Simulation summary

When AlZrTe in P4/nmm is calculated with the learned potential PET-MAD, at its own relaxed structure and not DFT's, the MLIP-relaxed volume is 22.39 Å3/atom, the energy of formation ΔEf from a machine-learned interatomic potential is -0.752 eV/atom and the machine-learning force field (MLFF) energy above rival phases is 100 meV atom⁻¹.